DFT results

GeSi (P-3m1), (11-20)-oriented surface, H-terminated 11.9 Å slab | PBE | VBM depth below vacuum: 4.46 eV
anhydrous sodium sulfate-V, (0 1 0)-oriented surface, 4.8-Å-thick slab | LDA | VBM depth below vacuum: 6.71 eV
Cd3Se4Zn (P3m1), (11-20)-oriented surface, 8.4-Å-thick slab | LDA | VBM depth below vacuum: 5.93 eV
AlN4Y3 (R-3m), (11-20)-oriented surface, 6.7-Å-thick slab | r2SCAN | VBM depth below vacuum: 3.05 eV
GaInS2 (R3m), freestanding sheet, 4-layer | r²SCAN+D4 (remark: doubtful) | VBM depth below vacuum: 6.52 eV
MoSTe (P63mc), sheet, 1 layer | LDA (remark: doubtful) | VBM depth below vacuum: 4.71 eV
NaCl-type barium monoxide, (0 0 1)-oriented surface, 16.8-Å-thick slab | LAK | VBM depth below vacuum: 3.28 eV; vs expt.: BaO (Fm-3m): ionisation energy = 5 eV (photoemission threshold)
Ba2TiO4 (I4/mmm), (001) surface, 20.2 Å film | r2SCAN | VBM depth below vacuum: 3.32 eV